## SnSi₂O₆ (space group No. 21)
revTPSS results
remark: doubtful: it includes the strain energy of another functional's geometry
mixing energy relative to SiO₂ and SnO₂ in the P6222 structure: 3.874 meV per atom